Simulation summary

Formula & Space group & System & Theory & Remark & Result \\
\hline
bare NiSi(010), in the setting Pnma, whose b is the shortest axis & - & C atom (bonded to H and 2 C, and to Ni of the surface; one of 2 alike) of intact adsorbed CoCp(CO)2, coverage 0.89 per nm² & RPBE ΔSCF on r²SCAN+rVV10 geometries & not checked against measurements; the thin slab distorts; the surface is metastable, as it has a lower form; partly dissociated, with a bond stretched by over 18%; a bond of the surface opens & core-level C 1s binding-energy shift (relative to C bonded to H, 2 C and Co in gaseous CoCp(CO)2, after adding the adsorbate-free surface's work function) -2.42 eV \\
breaking of the Sc-O bond in a cluster model of Sc$_{2}$O$_{3}$, ScF$_{2}$(H$_{2}$O)-OSc(OH)$_{2}$(H$_{2}$O), on reaction with HF in the aqueous phase & - & 3 additional explicit water molecules, 1 M etchant, pathway in which the metal first binds the incoming group & r²SCAN-D4/SMD//B3LYP-D4 & this method missed its lab check; includes the metal's uptake of water; the metal may hold too few waters; forms with a further bridge, which can be much lower, were left out & G(reactant complex) − G(separated reactants) at 25 °C -78.4 kJ mol⁻¹; Gibbs free energy change at 25 °C from the separated reactants to transition state 1 (Sc-F bond-forming step) -61.9 kJ mol⁻¹; Gibbs free energy of the intermediate (bond intact, new non-water ligand on the metal) relative to the separated reactants at 25 °C -120.4 kJ mol⁻¹; ΔG of the product complex vs. separated reactants (25 °C) -76.6 kJ mol⁻¹ \\
electron-impact ion-pair formation from gas-phase Ir(PF$_{3}$)$_{2}$ yielding Ir(PF$_{3}$)⁺ and PF$_{3}$⁻ & - & - & ωB97M-V//ωB97X-D3(BJ) & not checked against measurements; includes a large, rough spin-orbit shift & 0 K thermochemical threshold energy 9.91 eV \\
Y on free-standing 1L h-BN with a V_B whose 3 under-coordinated rim atoms are replaced by O & - & - & RPBE on r²SCAN+rVV10 geometries & not checked against measurements & penetration barrier through the sheet from the landing site 1.81 eV \\
the reaction Ti(N(CH3)2)2* → Ti(CH3NCH2)(N(CH3)2)* + H* on N/Ti-terminated TiN(100) & - & - & harmonic transition-state theory on rev-vdW-DF2 & this method missed its lab check on barriers; the barrier may be too low, as DFT didn't follow the whole path & log₁₀ of the forward rate constant k$_{f}$ (s⁻¹) at 200 °C 7.5; log₁₀ of the forward rate constant k$_{f}$ (s⁻¹) at 300 °C 8.5; log₁₀ of the forward rate constant k$_{f}$ (s⁻¹) at 400 °C 9.2; base-10 logarithm of the per-site reverse rate constant in s⁻¹ at 300 °C and unit coverages 13.1 \\
an N vacancy near the interface of SiO2 on Si3N4 & - & 4.6 Å into the amorphous Si3N4 from interface 1, at a site bonded to 3 Si & HSE & one site in one model; not converged with the cell's size; this method missed its lab check & Hubbard U of the defect level, U_eff, with q = +1 as the middle charge state 2.59 eV; Hubbard U of the defect level, U_eff, with q = 0 as the middle charge state 0.19 eV; Hubbard U of the defect level, U_eff, with q = -2 as the middle charge state 0.34 eV \\
amorphous mixed oxide of indium, gallium and zinc in the atomic proportions 2:3:1 & - & In atom (neighbours O at 2.17, 2.18, 2.19, 2.21 and 2.36 Å; H at 1.98 Å; nearest metal In at 2.98 Å; 1.98 Å from the defect) at an O vacancy holding one H (charge 0; as H on metal; the missing O was bonded to 1 In and 2 Ga; nearest metals Ga at 1.8 Å, Ga at 1.9 Å, In at 2.2 Å, Ga at 3.5 Å and Ga at 3.8 Å) & r²SCAN & not checked against measurements; a learned potential made the glass; this method's Ga and In couplings were 30 to 70% too small in two measured radicals; the isotropic part lacks core polarization; this form is never the stable one in HSE06 & ¹¹⁵In isotropic hyperfine coupling constant 209 MHz; principal ¹¹⁵In hyperfine coupling constant of least magnitude 198 MHz; middle eigenvalue of the In-115 hyperfine matrix (ordered by magnitude) 199 MHz; strongest principal hyperfine coupling to the indium-115 nucleus 230 MHz \\
amorphous mixed oxide of indium, gallium and zinc in the atomic proportions 2:1:2 & - & metal with a share of the trapped electrons at an O vacancy holding one H (charge -1; with two electrons trapped on metals) & HSE06 ΔSCF on r²SCAN geometries & not checked against measurements; a learned potential made the glass; some sites may ionize in a larger cell; some sites aren't minima in HSE06; some sites include a lasting rearrangement of the glass; most sites are probably less stable than at charge +1 & 1-sigma scatter of the In 3d core-electron binding energy shift (ΔCEBE) across 10 sites where the atom concerned is indium 0.28 eV \\
reaction Mo(CH3NCH2)(N(CH3)2)3* → Mo(N(CH3)2)3* + CH3NCH2* on Mo(321) & - & - & optB88-vdW//rev-vdW-DF2 & this method puts whole depositions too far uphill & reaction energy for separately adsorbed reactants and products -1.62 eV \\
monoclinic ZrO2 & P21/c & As on Zr's site, charge 0, spin 1/2, about C1 symmetry, nucleus: O with 1 As at 1.78 Å and 2 Zr at 2.18 to 2.25 Å, 1.78 Å from the atom with the most spin & DD-PBE0 on HSE06 geometries & this charge is never the stable one & a$_{iso}$(¹⁷O) -37.9 MHz; ¹⁷O axial hyperfine parameter b with A∥ = a + 2b -15.6 MHz; eQV_zz/h at the ¹⁷O nucleus -7.17 MHz; spin density integrated over the atom's Voronoi cell 0.089 electrons \\
amorphous SiO$_{2}$ with 4.1 OH/nm² & - & loss peak (mostly the Si-H stretch of SiH3 bonded to O) in the infrared difference spectrum (after less before, reacting groups only, field normal to the surface, 20 cm-1 line width) of the step O-H* + O-SiH3* → (O)2SiH2* + H2 (earlier: SiH3(NiPr2) binds at O-H and loses NiPr2 as HNiPr2), supercell cross-section 1.5 nm² & r²SCAN+rVV10 & such values missed their lab check in r2SCAN+rVV10; one small patch, and a learned potential made the glass; the product may have lower forms & ν̃_harm 2211 cm^-1 \\
(0001) face of beta-Si$_{3}$N$_{4}$ bearing 6.0 NH$_{2}$ and 6.0 NH species per square nanometre & - & N atom (in C2H10HfN3; bonded to 2 H and Hf; one of 2 alike) of the adsorbed product of the step N-Hf(NH2)(NMe2)2* + NH3 → N-Hf(NH2)2(NMe2)* + HNMe2 (earlier: Hf(NMe2)4 binds at N-H and loses NMe2 as HNMe2, then NH3 replaces the grafted group's NMe2 with NH2, releasing HNMe2), adsorbed at a surface density of 0.67 × 10¹⁴ per cm² & r²SCAN on r²SCAN+rVV10 geometries & the product may have lower forms & atoms-in-molecules (AIM) charge on N in the ground state -1.40 e; final-state Bader charge of N, including the core-hole charge -1.27 e; increase in the adsorbate's Bader electron population with the core hole (an overestimate of the charge transfer) 0.16; difference between the highest and lowest initial-state N 1s shifts of like atoms 0.20 eV \\
the reaction cyclo[C(CHCH3)CHCHCHCH]* → cyclo[C(CHCH2)CHCHCHCH]* + H* on Rh(111) & - & - & rev-vdW-DF2 & this method missed its lab check & forward activation barrier from the adsorbed reactant 0.60 eV; apparent activation energy relative to the gas-phase reactant -3.04 eV \\
otherwise hydrogen-saturated 2×1 silicon (001) surface & - & band of the O-H stretch of OH bonded to Ge (one mode per cell) at the reacting site after the step H2O(g) → OH* + H* (at the two atoms of one dimer (bare Ge and bare Ge)), supercell cross-section 2.4 nm² & rev-vdW-DF2 & not checked against measurements; the product may have lower forms & I$_{IR}$ per cell (E ⊥ surface) 15 km/mol \\
the reaction TiBr* → Ti* + Br* on Si-terminated C54-TiSi2(111) precovered with 8.8 Si per nm² & - & 1.36 nm² cell & rev-vdW-DF2 & this method missed its lab check on clean surfaces' barriers & forward activation barrier from the adsorbed reactant 1.00 eV; E$_{a}$ of the reverse step, with the products adsorbed apart as the reference 0.18 eV; ΔΔE_TS (covered − clean, each vs. gas phase) -0.07 eV \\
cubic Ta & Im-3m & vacancy-mediated migration of Ni, replacing tantalum, with a tantalum-site vacancy as its partner & optB86b-vdW on r²SCAN geometries & not checked against measurements & migration barrier in all three dimensions 1.32 eV; highest transition-state energy among the impurity hops, referenced to the ground-state impurity–vacancy complex 1.32 eV; solute–vacancy binding enthalpy at 0 K (positive when the pair is bound) 0.39 eV \\
free-standing (100)-cut membrane of rutile-structured TiO$_{2}$ (P42/mnm) comprising 6 cationic layers & - & (2×2) surface cell of 54 Å², 1 NH$_{3}$ adsorbed per side & one-shot HSE06 on r²SCAN+rVV10 orbitals and geometries & this method missed its lab check; sensitive to the arrangement of H; the k-mesh can miss a band edge & IE from the bulk valence band edge (two-face mean) 7.16 eV \\
thermal ALD of Ni2Si on Ni-terminated δ-Ni2Si(100) (axes b < a < c) from Ni(CH2CHCH2)Cp, then SiHCl3, then H2 & - & doses: 10 Pa for 2 s then 100 Pa for 10 s then 100 Pa for 10 s, with 5 s purges & a mean-field microkinetic model on optB88-vdW//rev-vdW-DF2 (worse than guessing on published processes) & this model missed its lab check; growth from the precursor alone may be false; the precursor already loosens a ligand as it lands; the model has no sink for the precursor's carbon, so any that stays limits growth; some by-products' volatility is assumed; self-limited growth, off the film's composition & net Ni deposition per ALD cycle at 100 °C 0.80 atoms/nm²; net Si deposition per ALD cycle at 100 °C 0.030 atoms/nm² \\
amorphous Al$_{2}$O$_{3}$ with 7.2 OH/nm² & - & MoCl5 adsorbed on a full inhibitor layer of HCOOH (bound by HCOOH + OH* → CHO2* + H2O; 4.5 per nm²), less one molecule per cell,, simulation cell cross-section 1.11 nm² & transition-state theory on rev-vdW-DF2//r²SCAN+rVV10 & not checked against measurements; one patch of a glass that a learned potential made; the slab has a lower form; with estimated vibrations & activation energy of non-dissociative desorption at 400 °C (Arrhenius) 1.30 eV; lg(k$_{des}$/s⁻¹), molecular desorption, T = 250 °C 4.9; lg(k$_{des}$/s⁻¹), molecular desorption, T = 400 °C 7.8; lg(k$_{des}$/s⁻¹), molecular desorption, T = 550 °C 9.5 \\
the aqueous conversion of [Cu(C4H4O4)(H2O)5] (octahedral, doublet, ligand bound by 1 carboxyl O) to [Cu(C4H4O4)(H2O)2] (square planar, doublet, ligand bound by 2 carboxyl O) & - & balanced by liquid water; ligand, in any protonation state: succinate & r²SCAN-D4/SMD//B3LYP-D4 with no outer waters & not checked against measurements & ΔG⦵ at 25 °C -1.9 kJ mol⁻¹ \\
H_i in a-In-Ga-Zn-O (In:Ga:Zn = 2:2:1) & - & - & HSE & a learned potential made the glass; not checked against measurements; leaves out levels buried in the valence band; some of its traps are shallow in r2SCAN, and may ionise in a larger cell & standard deviation over sites of the filled Kohn-Sham defect level (charge -1, as a hydroxyl beside two trapped electrons) 0.30 eV \\
reaction Ta(Cp)* → Ta(cyclo[CCHCHCHCH])* + H* on Al-terminated Al3Ta(110) & - & - & harmonic transition-state theory on RPBE//rev-vdW-DF2 & - & log₁₀ of the forward rate constant k$_{f}$ (s⁻¹) at 200 °C -6.4; log₁₀ of the forward rate constant k$_{f}$ (s⁻¹) at 300 °C -3.0; log₁₀ of the forward rate constant k$_{f}$ (s⁻¹) at 400 °C -0.7; base-10 logarithm of the per-site reverse rate constant in s⁻¹ at 300 °C and unit coverages 5.0 \\
reaction CCHCCHO* + O* → CCHCCO* + OH* on the Ru(10-11) surface & - & - & harmonic transition-state theory on RPBE//rev-vdW-DF2 & - & log10 of the forward rate coefficient in s⁻¹ per surface site at 200 °C, for unit coverages of the reactants -6.2; log10 of the forward rate coefficient in s⁻¹ per surface site at 300 °C, for unit coverages of the reactants -2.9; log10 of the forward rate coefficient in s⁻¹ per surface site at 400 °C, for unit coverages of the reactants -0.5; base-10 logarithm of the per-site reverse rate constant in s⁻¹ at 300 °C and unit coverages 0.1 \\
formation of Ir(acac)* and CH$_{3}$C(O)CC(CH$_{3}$)O* from the adsorbed acetylacetonato complex Ir(CH$_{3}$C(O)CC(CH$_{3}$)O)(acac) on Ir(111) & - & acac: acetylacetonate & r²SCAN+rVV10//rev-vdW-DF2 & this method puts whole depositions too far uphill & reaction energy for separately adsorbed reactants and products 0.20 eV \\
Al(iPr-amd)(C2H5)2 adsorbed on Al-terminated θ-CuAl2(001) & - & iPr-amd: N,N'-diisopropylacetamidinate & r²SCAN+rVV10//rev-vdW-DF2 & the same calculation in rev-vdW-DF2 missed its lab check & adsorption energy E$_{ads}$ (negative = bound) -1.14 eV; formation energy relative to Al(s), CH$_{4}$(g), NH$_{3}$(g) and H$_{2}$(g) 8.26 eV \\
gas-phase reaction GaMe2(nBu) → GaHMe2 + C4H8 & - & C4H8: 1-butene & CCSD(T)//PBE0-D3(BJ) & the same calculation in ωB97M-V missed its lab check & ΔH‡ (298 K), one step 135.9 kJ mol⁻¹ \\
orthorhombic PdSi & Pnma & native Pd interstitial & r²SCAN + dilute-defect thermodynamics & not checked against measurements & low-T effective defect formation energy, E$_{f}$^eff, for the on-stoichiometry crystal 2.20 eV \\
isolated neutral P–Sn diatomic system & - & pair energy minus the sum of the isolated-atom energies, lowest state found & scalar-relativistic r²SCAN & not checked against measurements & two-body interaction energy at 1.2 Å separation 50.79 eV; two-body interaction energy at 1.3 Å separation 33.50 eV; two-body interaction energy at 1.4 Å separation 21.55 eV; two-body interaction energy at 1.5 Å separation 13.19 eV; two-body interaction energy at 1.6 Å separation 7.357 eV; two-body interaction energy at 1.8 Å separation 0.721 eV \\
hydroxylated rutile SnO2(110), with 4.7 terminal OH and 4.7 bridging OH per nm², after replacing 4.7 OH per nm² by Cl & - & reaction OH(surface) + HCl(g) → Cl(surface) + H2O(g), 1.29 nm^2 surface supercell & HSE06//r²SCAN+rVV10 & not checked against measurements; sensitive to the slab's thickness & mean reaction energy between zero coverage and this coverage -0.29 eV; mean ΔE$_{rxn}$ from 2.3 nm⁻² up to this coverage -0.23 eV \\
(001)-oriented monoclinic HfO$_{2}$ after surface hydroxylation (7.6 × 10¹⁴ OH/cm² in bridging sites) & - & C atom (in C6H16HfN2; bonded to 2 H, N and C; one of 2 alike) of the adsorbed product of the step O-H* + O-Hf(NEtMe)3* → (O)2Hf(NEtMe)2* + HNEtMe (earlier: Hf(NEtMe)4 binds at O-H and loses NEtMe as HNEtMe), adsorbed at a surface density of 0.95 × 10¹⁴ per cm² & r²SCAN ΔSCF on r²SCAN+rVV10 geometries & its lab check passed, but had no case like this; the product may have lower forms & C 1s binding energy (referenced to the vacuum level of the adsorbate-free surface, calibrated to one measured line) 290.73 eV \\
low-density a-InGaZnO$_{4}$ (ρ = 5.53 g/cm³) & - & O atom (bonded to 1 In and 2 Ga; 3.48 Å from the defect) at an O vacancy (charge 0; the missing O was bonded to 1 In, 1 Ga and 1 Zn; nearest metals Ga at 1.6 Å, In at 1.8 Å, Zn at 1.9 Å, Zn at 3.1 Å and Zn at 3.1 Å) & HSE06 on r²SCAN geometries & such values missed their lab check; a learned potential made the glass; includes a lasting rearrangement of the glass & ¹⁷O C_Q 5.11 MHz \\
the gas-phase reaction Zn(OMe)2 + HF → ZnF(OMe) + MeOH & - & - & transition-state theory on PBE0-D3(BJ) & not checked against measurements; the saddle lies below the separated products; the reactants first form a complex; the barrier from the reactants' complex may be much higher & log10 of the effective first-order rate constant in s⁻¹ for 100 Pa of coreactant at 400 °C 6.8 \\